Calculated properties

β-Si<sub>3</sub>N<sub>4</sub>(0001) (NH<sub>2</sub> 6.0 nm⁻², NH 6.0 nm⁻²) with an added HF loading of 0.7 nm⁻², recoil ejection of SiF(NH2) from the surface, surface-normal impulse toward the vacuum on all of SiF(NH<sub>2</sub>), linked to the slab by 2 Si–N bonds, its Si located 1.57 Å below the uppermost atom, 1.50 nm² cell at 0 K by r2SCAN molecular dynamics (remark: not checked against measurements) => estimated outward kinetic energy of the ejected SiF(NH)(NH<sub>2</sub>) after a recoil of 14.08 eV 1.00 eV, estimated outward kinetic energy of the ejected SiF(NH)(NH<sub>2</sub>) after a recoil of 15.36 eV 2.52 eV
initially bare Au(100), after adsorbing 17.8 F per nm², reaction F(g) → F(surface), 1.34 nm² cell by RPBE//r2SCAN+rVV10 (remark: r2SCAN+rVV10 missed its lab check; a rebuilt layer, which a real surface needn't reach) => avg. reaction energy, zero to current coverage -2.34 eV
amorphous InGaZnO<sub>4</sub>, O atom (neighbours Ga at 1.79 Å (which has 4 O), Ga at 1.85 Å (3 O), Zn at 1.95 Å (4 O); 3.06 Å from the defect) at an O vacancy holding one H (charge 0; as H on metal; the missing O was bonded to 1 Ga and 2 Zn; nearest metals Zn at 1.8 Å, Ga at 1.9 Å, Zn at 2.0 Å, Zn at 2.7 Å and Zn at 3.3 Å) by HSE06 on r2SCAN geometries (remark: not checked against measurements; a learned potential made the glass; it may ionize in a larger cell; this form is never the stable one in HSE06) => ¹⁷O a<sub>iso</sub> -83.2 MHz, principal ¹⁷O hyperfine coupling constant of smallest magnitude -75.1 MHz, principal ¹⁷O hyperfine coupling constant of intermediate magnitude -75.7 MHz, oxygen-17 principal hyperfine parameter A of largest magnitude -98.7 MHz
alpha-aluminum oxide, point defect Co<sub>Al</sub>, charge +1, spin 1/2, about C3 symmetry, nucleus: Co with 6 O at 1.86 to 1.90 Å, part of the defect and with the most spin by r2SCAN on HSE06 geometries => ∫(ρ↑ − ρ↓) dV over the atom's Voronoi cell 0.888 electrons
clean Mo(110) surface, band of the Al-O stretch of O bonded to Al, C and two Mo (mixed with the skeletal bend at O bonded to Al, C and two Mo; skeletal bend at Mo bonded to Al, 10 Mo and O; the higher in wavenumber of 2 such; one mode per cell) at the reacting site after the step AlMe2(OiPr) → AlMe(OiPr)* + Me*, cell covering 1.1 square nanometres by rev-vdW-DF2 (remark: the product may have lower forms) => d<sub>avg</sub> of the bonds involved in the stretching mode 1.896 Å
cubic BAs in F-43m, C on As's site next to interstitial H, charge 0, atom: As with 4 B at 2.04 to 2.08 Å, 2.7 Å from the defect by r2SCAN ΔSCF (remark: such values missed their lab check; one k-point can split like atoms by about 0.3 eV) => As 3d core-level shift relative to the perfect crystal 0.14 eV, As 3d BE shift due to initial-state effects, relative to the perfect lattice 0.14 eV, ΔE<sub>B</sub>(As 3d) due to final-state effects (vs. the pristine host) 0.00 eV
initially clean rutile GeO<sub>2</sub>(110) with 2.8 adsorbed HCl molecules per nm², simulation cell with a 1.07 nm² cross-section parallel to the surface by r2SCAN+rVV10 (remark: from a provisional projection; sensitive to the slab's thickness) => mean H-O ICOHP for added H bonded to 1 O -8.82 eV, ICOBI_avg (H–O) for added H with 1 H–O bonds 0.72
H-occupied O vacancy in amorphous In-Al oxide with In:Al = 2:1 by HSE06 (relaxed in HSE06) (remark: a learned potential made the glass; not checked against measurements) => spread (1σ) over sites in the reaction energy per H of H<sub>2</sub> gas filling the vacancy, with charge 0 empty and +1 filled and the Fermi energy at the CBM 0.24 eV, spread (1σ) over sites in the reaction energy per H of H<sub>2</sub> gas filling the vacancy, with charge +2 empty and +1 filled and the Fermi energy at the CBM 0.44 eV